Computed values

Li2CrVO4 [R-3m]
functional: spin-polarised G0W0 from r2SCAN (with PBEsol+U's spin-orbit coupling added)
CBM spin splitting (G0W0+SOC, r²SCAN starting point): 0.00 eV
fundamental gap from one-shot GW on top of r2SCAN with SOC included: 1.35 eV
position of the lowest empty d state relative to the CBM from r²SCAN-based G₀W₀ with spin-orbit coupling: 0.00 eV

ZnNi4O5 [C2/m, no. 12]
functional: spin-polarised G0W0 from r2SCAN (with PBE+U's spin-orbit coupling added)
CBM spin splitting (G0W0+SOC, r²SCAN starting point): 0.00 eV
fundamental gap from one-shot GW on top of r2SCAN with SOC included: 3.34 eV
position of the lowest empty d state relative to the CBM from r²SCAN-based G₀W₀ with spin-orbit coupling: 0.44 eV

MnGeO3 ilmenite
functional: spin-polarised G0W0 from r2SCAN (with PBEsol+U's spin-orbit coupling added)
CBM spin splitting (G0W0+SOC, r²SCAN starting point): 0.00 eV
fundamental gap from one-shot GW on top of r2SCAN with SOC included: 3.72 eV
position of the lowest empty d state relative to the CBM from r²SCAN-based G₀W₀ with spin-orbit coupling: 2.32 eV

B1 MnO
functional: spin-polarised G0W0 from r2SCAN (with PBE+U's spin-orbit coupling added)
CBM spin splitting (G0W0+SOC, r²SCAN starting point): 0.00 eV
fundamental gap from one-shot GW on top of r2SCAN with SOC included: 2.81 eV
position of the lowest empty d state relative to the CBM from r²SCAN-based G₀W₀ with spin-orbit coupling: 1.74 eV